Calculated properties

LiFeP2O7 (space group No. 4) (T = 300 K) was studied in r²SCAN+U, where its frequency below which heat is carried in 100 nm grains (50%) equals 72 cm-1 and its frequency below which heat is carried in 100 nm grains (90%) equals 198 cm-1.

Within r2SCAN meta-GGA, wurtzite ZnS (space group P63mc) (at 600 K) is found to have a frequency below which heat is carried in 100 nm grains (50%) of 71 cm-1 and a frequency below which heat is carried in 100 nm grains (90%) of 138 cm-1.

NiCo3O8 (space group No. 166) (T = 600 K) was studied in r²SCAN+U+rVV10, where its frequency below which heat is carried in 100 nm grains (50%) equals 166 cm-1 and its frequency below which heat is carried in 100 nm grains (90%) equals 365 cm-1.

Sc11Ge10 (space group No. 139) (T = 600 K) was studied in r2SCAN meta-GGA, where its frequency below which heat is carried in 100 nm grains (50%) equals 53 cm-1 and its frequency below which heat is carried in 100 nm grains (90%) equals 143 cm-1.

GeP2 (space group No. 55) (T = 600 K) was studied in r²SCAN+rVV10, where its frequency below which heat is carried in 100 nm grains (50%) equals 94 cm-1 and its frequency below which heat is carried in 100 nm grains (90%) equals 180 cm-1.

BaLa2WO7 (space group No. 14) (T = 600 K) was studied in r2SCAN meta-GGA, where its frequency below which heat is carried in 100 nm grains (50%) equals 47 cm-1 and its frequency below which heat is carried in 100 nm grains (90%) equals 169 cm-1.

Within r2SCAN meta-GGA, LiZnN (space group No. 216) (T = 600 K) is found to have a frequency below which heat is carried in 100 nm grains (50%) of 132 cm-1 and a frequency below which heat is carried in 100 nm grains (90%) of 407 cm-1.

SrSnGeO5 (space group No. 15) (T = 300 K) was studied in r2SCAN meta-GGA, where its frequency below which heat is carried in 100 nm grains (50%) equals 89 cm-1 and its frequency below which heat is carried in 100 nm grains (90%) equals 266 cm-1.

Within r²SCAN+rVV10, Ga2Se2S (space group Imm2) (at 600 K) is found to have a frequency below which heat is carried in 100 nm grains (50%) of 58 cm-1 and a frequency below which heat is carried in 100 nm grains (90%) of 106 cm-1.

CuHg2AlTe4 (space group No. 31) (T = 300 K) was studied in r²SCAN+rVV10, where its frequency below which heat is carried in 100 nm grains (50%) equals 30 cm-1 and its frequency below which heat is carried in 100 nm grains (90%) equals 82 cm-1.

Within r2SCAN meta-GGA, Sr3AgBiO6 (space group No. 167) (T = 300 K) is found to have a frequency below which heat is carried in 100 nm grains (50%) of 66 cm-1 and a frequency below which heat is carried in 100 nm grains (90%) of 232 cm-1.

KBiW2O8 (space group No. 15) (T = 600 K) was studied in r2SCAN meta-GGA, where its frequency below which heat is carried in 100 nm grains (50%) equals 90 cm-1 and its frequency below which heat is carried in 100 nm grains (90%) equals 725 cm-1.